P-3m1 PtS2(0001) on R-3 ScCl3(0001) by r2SCAN+rVV10 with HSE06 band edges → valence band offset E_v(PtS2) − E_v(ScCl3) 3.00 eV, conduction band offset E_c(PtS2) − E_c(ScCl3) -0.95 eV
cubic HfO2(110) deposited on AlSb(110) by r2SCAN+rVV10 with HSE06 band edges → valence band offset E_v(HfO2) − E_v(AlSb) -4.10 eV, conduction band offset E_c(HfO2) − E_c(AlSb) -0.22 eV
PtP2(100) deposited on CaZn2As2(10-11) by r2SCAN+rVV10 with HSE06 band edges → valence band offset E_v(PtP2) − E_v(CaZn2As2) -0.42 eV, conduction band offset E_c(PtP2) − E_c(CaZn2As2) 0.12 eV
InGaAs2(112) [zincblende (110)] deposited on InGaP2(112) [zincblende (110)], coincidence cell 2 by HSE06 (remark: not checked against measurements) → valence band offset E_v(InGaAs2) − E_v(InGaP2) 0.48 eV, conduction band offset E_c(InGaAs2) − E_c(InGaP2) -0.73 eV